At the HSE06 ΔSCF on r2SCAN+rVV10 geometries level, a surface Ga atom (bonded to 3 O, and to F of the adsorbate; 1.4 Å below the adsorbate-free surface's top heavy atom) beside intact adsorbed BF3 on a-InGaZnO₄ (6.9 OH/nm²) (at a coverage of 0.86/nm²) (remark: its lab check passed, but had no case like this; one small patch, and a learned potential made the glass; the surface is metastable, as it has a lower form; partly dissociated, with a bond stretched by over 18%; a bond of the surface opens) shows a Ga 2p3/2 relative binding energy (substrate line set to zero) of 1.09 eV. According to scalar-relativistic r2SCAN, the isolated neutral In–Ta diatomic system (for the lowest state found, signed by the polarity of the tantalum end) has an electric dipole moment μ(r = 1.5 Å) of 2.78 D, an electric dipole moment μ(r = 1.6 Å) of 2.39 D, an electric dipole moment μ(r = 1.8 Å) of 2.30 D, an electric dipole moment μ(r = 2 Å) of 0.98 D, an electric dipole moment μ(r = 2.2 Å) of 1.24 D and an electric dipole moment μ(r = 2.4 Å) of 1.33 D. At the r2SCAN with half a core hole level, an O atom (of a hydroxyl; neighbours Ga at 2.01 Å (which has 4 O), Zn at 2.07 Å (4 O), In at 2.27 Å (5 O); H at 1.013 Å; 1.01 Å from the defect) at interstitial H (charge +1; as a hydroxyl; nearest metals Ga at 2.4 Å, In at 2.6 Å, In at 2.6 Å, Zn at 2.7 Å and Zn at 2.9 Å) in amorphous multicomponent oxide with In, Ga and Zn cations in a mole ratio of 1:3:6 (spectrum broadened by 1 eV, photon energies calibrated using the experimental ZnO peak) (remark: not checked against measurements; a learned potential made the glass) shows a cross section at the 1st of 2 maxima in the O K-edge NEXAFS spectrum of 0.84 Mb and an oxygen K-edge photoabsorption cross section at peak 2 of 2 of 1.24 Mb. At the r2SCAN+rVV10 level, a free-standing (111) film of 4 cation layers cut from cubic P-43m HfO2 (bare, held to its symmetry) (remark: not checked against measurements; keeps its phase only while its symmetry is held) shows a specific surface energy (mean of both faces) of 1.5 J/m², an E − E(bulk monoclinic P21/c) of 665.3 meV per cation, an energy relative to the most stable structure found for this film of 7 meV per cation and an absolute vacuum-level difference between the two surfaces of 0.05 eV. According to harmonic transition-state theory on r2SCAN+rVV10//rev-vdW-DF2, *(CH₃)₃CNH₂ → *CH₃C(CH₂)(CH₃)NH₂ + *H on PF₃*-precovered Mo(110), 3.6 PF₃* nm⁻² (supercell area of 1.12 nm²) (remark: the same calculation in rev-vdW-DF2 missed its lab check on clean surfaces' barriers; may be too fast, as any rise to the separated fragments isn't counted) has a log₁₀ of the forward rate constant k_f (s⁻¹) at 200 °C of 7.7, a log₁₀ of the forward rate constant k_f (s⁻¹) at 300 °C of 8.5 and a log₁₀ of the forward rate constant k_f (s⁻¹) at 400 °C of 9.2. At the DFT-r2SCAN level, an In atom (bonded to 5 O; to 6 O without the defect; 2.35 Å from the defect) at an O vacancy (charge 0; the missing O was bonded to 3 In; nearest metals In at 1.4 Å, In at 2.1 Å, In at 2.4 Å, In at 3.3 Å and In at 3.3 Å) in amorphous In-Zn oxide (In:Zn = 2:1) (remark: such values missed their lab check, which had only other elements; a learned potential made the glass; the sign means little, as η is near 1) shows a ¹¹⁵In C_Q of 185 MHz and an EFG asymmetry parameter η of 0.98. According to rev-vdW-DF2, the band of the symmetric Si-H stretch of SiH3 bonded to O (one mode per cell) at the reacting site after the step O-H* + SiH3(NSi2H6) → O-SiH3* + disilazane on hydroxylated α-Al₂O₃(0001) (15.3 bridging OH/nm²) (1.4 nm² surface cell) (remark: such values missed their lab check in r2SCAN+rVV10; the product may have lower forms) has a harm. freq. of 2130 cm-1. According to PBEsol on HSE06 geometries, the nitrogen vacancy in wurtzite AlN (space group P6₃mc) (charge 0, spin 1/2, about Cs symmetry, nucleus: N with 4 Al at 1.88 to 1.89 Å, 1.88 Å from the atom with the most spin) has an isotropic ¹⁴N hfcc of 24.5 MHz, a ¹⁴N anisotropic hyperfine constant b (A∥ = a + 2b) of 2.59 MHz, an e²Qq/h (¹⁴N) of -0.08 MHz and a site spin magnetisation (Voronoi-cell integration) of 0.059 electrons. At the r2SCAN+rVV10 + transition-state theory with a kT/h prefactor level, the •Ge≡Ge3 defect near the GeO₂/Ge(001) interface in model 2 (0.2 Å into the Ge from interface 2, total charge 0, reaction: Ge• + H2 → Ge-H + H) (remark: one path at one site in one model; the released atom ends up bonded, not free; not checked against measurements) shows a base-10 logarithm of the zero-point-corrected forward rate in s⁻¹ at 125 °C of -2.9, a base-10 logarithm of the zero-point-corrected forward rate in s⁻¹ at 400 °C of 3.8, a log10(k_reverse [s⁻¹]) at 125 °C, incl. ZPE of -0.6 and a log10(k_reverse [s⁻¹]) at 400 °C, incl. ZPE of 5.1. At the RPBE//rev-vdW-DF2 level, SiO adsorbed on the Al-terminated θ-CuAl₂(001) surface (remark: the same calculation in rev-vdW-DF2 missed its lab check on binding energies) shows a harmonic free energy of adsorption at 10 Pa and 200 °C of -0.93 eV, a harmonic free energy of adsorption at 10 Pa and 300 °C of -0.68 eV and a harmonic free energy of adsorption at 10 Pa and 400 °C of -0.43 eV. At the HSE06-D3(BJ)//r2SCAN+rVV10 level, the reaction Si2H6(g) → SiH3* + SiH3* (dissociative adsorption) at neighbouring atoms of two dimers in one row (bare Ge and bare Ge) on otherwise H-covered Si(001)-2×1 (2.36 nm² cell) (remark: r2SCAN+rVV10 missed its lab check on barriers) shows an activation energy with respect to the adsorbed reactant of 0.38 eV, a transition-state energy relative to the separated reactants of -0.26 eV, a reverse barrier of 2.40 eV and an overall energy barrier (largest rise from any state to a later one) of 0.38 eV. At the transition-state theory on ωB97M-V//r2SCAN+rVV10 level, the etch step (*Si)2SiF2 + H2O(g) → (*Si)SiF2(OH) + *SiH (H2O breaking the Si-Si back bond; once the site has reacted with 1 HF) on Si(111) with one H on each top Si atom (1.15 nm² supercell) (remark: r2SCAN+rVV10 missed its lab check on barriers) shows a log10 of the rate per vacant site in s⁻¹ for barrier crossing from the gas phase, 1 Torr and 25 °C of -15.6, a log10 of the rate per vacant site in s⁻¹ for barrier crossing from the gas phase, 1 Torr and 250 °C of -8.0, a log10 of the rate per vacant site in s⁻¹ for barrier crossing from the gas phase, 1 Torr and 600 °C of -3.7, a log10 of the kinetic constant in s⁻¹ for the adsorbed molecule passing over the barrier at 25 °C of -9.6 and a log10 of the kinetic constant in s⁻¹ for the adsorbed molecule passing over the barrier at 250 °C of -0.9.